{"formula": "dissociation of adsorbed HCOOH into adsorbed CHOH and O on F-precovered Mo(110) (7.1 F atoms per nm²)", "case": "cell cross-section 1.12 nm^2", "xc": "RPBE//rev-vdW-DF2", "remark": "the barrier may be too high, as the path starts above the reactants' lowest state; the layer rearranges into a higher form than its reference, and a lower one may exist", "difference in gas-referenced transition-state energy between the covered and clean surfaces (covered − clean) [eV]": 0.50}
{"formula": "the reaction CH3OH* → CH2OH* + H* on Ru(0001) precovered with 1.9 (EtCp) per nm²", "case": "1.59 nm² cell", "xc": "r²SCAN+rVV10//rev-vdW-DF2", "remark": "the same calculation in rev-vdW-DF2 missed its lab check on clean surfaces' barriers; it binds differently on the clean surface; the clean surface's cell may differ in width", "difference in gas-referenced transition-state energy between the covered and clean surfaces (covered − clean) [eV]": 0.32}